bare Ru(0001), MoCl5 adsorbed on a full inhibitor layer of butylphosphonic acid (bound by BuPO3H2 → PC4H10O3* + ½ H2; 5.7 per nm²), 1.57 nm² cell
functional: r2SCAN+rVV10
remark: not checked against measurements; the adsorbed precursor is ionized, so this holds only at about one per cell; the reference layer relaxed to a lower form
molecular adsorption energy (negative if bound): -1.77 eV

the intrinsic stacking fault on (111) in a random zinc-blende Ga0.25Al0.75As alloy, without segregation
functional: r²SCAN
remark: this method missed its lab check
SFE: 31.5 mJ/m²

SiO2/Si0.75Ge0.25(110) stack with the Si0.75Ge0.25 coherently strained to silicon, mean line of the regular Si atoms inside the Si0.75Ge0.25 in a stack
functional: PBEsol on HSE06 geometries
remark: one small model of the interface; the frozen core made Si's shifts 12% too large in test molecules
σ of the initial-state Si 2p core-level shifts over atoms: 0.06 eV

cubic (B1) AlN with 18.8% Ca on the cation sublattice and 6.25% compensating vacancies on the N sublattice, stress-free, one quasi-random Al39Ca9N45 cell
functional: DFT-LDA
remark: the same calculation in r2SCAN+rVV10 missed its lab check
ΔE relative to wurtzite: 181.0 meV per formula unit